Calculated properties

| Compound | Symmetry | System | Method | Result |
|---|---|---|---|---|
| Al$_{2}$InN$_{3}$ | Cm | -1.2% biaxial strain parallel to (010) | DFT-PBE | longest N bond length in the first coordination shell 2.173 Å; strain perpendicular to the (010) plane 0.861 % |
| N$_{7}$Nb$_{2}$Ti$_{5}$ | C2/m | +0.75% biaxial strain parallel to (010) | DFT-PBE | longest N bond length in the first coordination shell 2.206 Å; strain perpendicular to the (010) plane -0.507 % |
| InN$_{7}$Sc$_{6}$ | Immm | under an applied pressure of 9 GPa | DFT (LDA) | longest N bond length in the first coordination shell 2.271 Å; ΔV/V -3.672 % |
| ordered Sn$_{1.5}$GeSi$_{0.5}$N$_{4}$ | Pm | uniaxial strain ε = +1.5% along [100] | DFT-PBE | longest N bond length in the first coordination shell 2.056 Å; mean ε$_{trans}$ -0.390 % |